| compound | space group | theory | remark | bulk modulus B0 [GPa] |
|---|---|---|---|---|
| KNa2Sc3Se6 | Cm | MACE-MPA-0+D3(BJ) (machine-learned potential) | - | 45 |
| ordered Ge0.5Sn0.5O2 | P2/c | PBEsol | - | 209 |
| Sr2CdO3 | I4/mmm | AM05 | - | 94 |
| CuInCl4 | I-4 | PET-OMAD-S (machine-learned potential) | - | 5 |
| KCd2InTe4 | I-42m | MACE-MPA-0 (machine-learned potential) | - | 22 |
| Zn2BN2Cl | C2/c | PBEsol0 | - | 97 |
| NbPt2 | Cmcm | PBEsol | doubtful: this method may have relaxed the cell to another structure than the given one | 257 |
| VIrSn | F-43m | PET-OMat-S (machine-learned potential) | - | 147 |
| Na2LiRhH6 | Fm-3m | LDA | - | 47 |
| Sc2GaZr3N6 | C2/m | PBEsol | - | 233 |
| Y2MoO2 | I4/mmm | PBEsol | not the ground state | 82 |
| PdAg4Sn | C2/m | PBEsol | - | 121 |
| BaBi | P-62m | PBEsol | - | 28 |
| B2PSb | R3m | PBEsol | - | 129 |
| Ti2Pt2SiGe | P-4m2 | r2SCAN | - | 174 |
| Sn4MgS5 | R-3m | PBEsol | - | 63 |
| Sc3BiAs4O16 | P2 | PBEsol | - | 145 |
| Sr5TeS3Se | Cm | r2SCAN | - | 46 |
| ZrOs | R-3m | PET-OMAD-S (machine-learned potential) | - | 206 |
| PtO | P4_2/mmc | PET-OMAD-S (machine-learned potential) | - | 202 |
| ordered W0.5Mo0.5Rh | Cmmm | PBEsol | - | 310 |
| SrPbCl4 | P4/mmm | SevenNet-0 (machine-learned potential) | - | 33 |
| InAlBP3 | Cm | PBEsol+D3 | - | 96 |
| Ti5TaAl2C4 | P3m1 | PBEsol | - | 177 |
| Sr4PN3 | Cm | PBEsol | - | 34 |
| LuInW2O8 | P-3m1 | PBEsol | - | 36 |
| Y2CuAg | Amm2 | PBEsol | - | 72 |
| Sc2Al3AgSe8 | Imm2 | PET-MAD-S 1.6 (machine-learned potential) | - | 66 |
| Ca3La3AlGa2Si3 | C2 | PBEsol | - | 56 |
| B4AsP3 | Cm | GFN1-xTB (tight binding) | - | 159 |
| SrPbSe2 | P4/mmm | WC | - | 50 |
| BaCaNi2Si2 | P4mm | HSE06 | - | 29 |